First-principles data

RbZn4As3 (P4/mmm) by r²SCAN -> calculated density 5.29 g/cm³, E_compound − E_competing phases -23 meV/atom, cohesive energy per atom 2.30 eV/atom
orthorhombic TlRaCl3 (Pnma, No. 62) by r²SCAN -> calculated density 5.20 g/cm³, E_compound − E_competing phases 49 meV/atom, cohesive energy per atom 3.65 eV/atom
tetragonal Cs2Se (P42/mnm, No. 136) by r2SCAN+rVV10 -> calculated density 3.24 g/cm³, cohesive energy per atom 2.57 eV/atom [experimental value: Cs2Se (phase not stated): density 4.39 g/cm³ (pycnometric), cohesive energy 2.85 eV per atom (heats of formation)]
hexagonal HfMo2B6 (P6/mmm, No. 191) by GGA-PBE -> calculated density 8.75 g/cm³, E_compound − E_competing phases 98 meV/atom, cohesive energy per atom 6.82 eV/atom, density of states at the Fermi energy 0.39 per eV per atom